Simulation summary

| Crystal | Symmetry | Functional | Density of states within about 0.4 eV of the Fermi level [states/eV per atom] |
|---|---|---|---|
| S6 Ta3 Tl2 | R32 | PBEsol | 0.272 |
| Cd3 Ga1 Pt10 Y2 | Amm2 | SCAN+rVV10 | 0.470 |